Computed values

When orthorhombic In3N4Y in Pnma is calculated with DFT-r2SCAN, the formation energy is -0.47 eV/atom.
We ran DFT-HSE06 on tetragonal Cu3GaIr4Os2S16Ta2 in I-42m and found that its formation energy is -0.65 eV/atom.